First-principles data

At the HSE level, the (101) CaPd₄Sn₂ surface in I4/mcm, no. 140 (14.5 Å film) (remark: doubtful: it includes the strain energy of another functional's geometry) shows an E_surf of 1.12 J/m².